{"compound": "KRhSe2", "space_group": "P-3m1", "method": "DFT (PBEsol)", "enthalpy of formation [eV/atom]": -0.73}
{"compound": "Zr3In2Al", "space_group": "P4/mmm", "method": "PET-OMat-S (machine-learned potential)", "enthalpy of formation [eV/atom]": -0.37}
{"compound": "Na2Li2Cl3Br", "space_group": "P4/mmm", "method": "DFT (r2SCAN)", "enthalpy of formation [eV/atom]": -1.99}
{"compound": "Hf2IrNi3", "space_group": "R-3m", "method": "hybrid DFT (HSE06)", "remark": "doubtful: it includes the strain energy of another functional's geometry", "enthalpy of formation [eV/atom]": -0.55}
{"compound": "Nb2OsNiSn2", "space_group": "I-42d", "method": "DFT (PBEsol)", "enthalpy of formation [eV/atom]": -0.25}
{"compound": "CaRuCoSi2", "space_group": "I-4m2", "method": "DFT-LDA", "enthalpy of formation [eV/atom]": -0.73}
{"compound": "BN", "space_group": "Fmm2", "method": "vdW-DF-cx", "remark": "doubtful: it includes the strain energy of another functional's geometry", "enthalpy of formation [eV/atom]": -1.34, "experiment": "BN (hexagonal (graphite-like), P63/mmc): formation enthalpy = -254 kJ/mol"}
{"compound": "Hf2SiGe", "space_group": "Amm2", "method": "DFT (r2SCAN)", "enthalpy of formation [eV/atom]": -0.75}
{"compound": "Rb2TiF4Cl2", "space_group": "C2/m", "method": "SevenNet-0+D3(BJ) (machine-learned potential)", "enthalpy of formation [eV/atom]": -2.84}
{"compound": "InAl2PAs2", "space_group": "Cm", "method": "hybrid DFT (HSE06)", "remark": "doubtful: it includes the strain energy of another functional's geometry", "enthalpy of formation [eV/atom]": -0.56}
{"compound": "VPtSSe3", "space_group": "Pm", "method": "DFT-LDA", "remark": "doubtful: it includes the strain energy of another functional's geometry", "enthalpy of formation [eV/atom]": -0.54}
{"compound": "Ru2GeSb", "space_group": "Pmc2_1", "method": "vdW-DF-cx", "remark": "doubtful: it includes the strain energy of another functional's geometry", "enthalpy of formation [eV/atom]": -0.03}
{"compound": "MnFe3Ni2Ge2", "space_group": "Fmmm", "method": "DFT (PBEsol)", "enthalpy of formation [eV/atom]": -0.19}
{"compound": "Al5P4As", "space_group": "Imm2", "method": "DFT (r2SCAN)", "enthalpy of formation [eV/atom]": -0.72}
{"compound": "YRhPdZn", "space_group": "F-43m", "method": "r²SCAN+D3(BJ)", "enthalpy of formation [eV/atom]": -0.71}
{"compound": "NaSrIrH6", "space_group": "F-43m", "method": "mBEEF", "enthalpy of formation [eV/atom]": -0.60}